crystal	symmetry	case	functional	result
Si2GeSn	P-4m2	(110) plane strained biaxially by +0.5%	DFT-PBEsol	strain-induced change in total energy 0.413 meV per atom; ⟨σ_∥⟩ (tension positive) 0.607 GPa
C	Fd-3m	uniaxial [001] strain of -3%, laterally clamped	non-SCC DFTB (tight binding)	strain-induced change in total energy 18.43 meV per atom; uniaxial stress σ (positive in tension) -35.28 GPa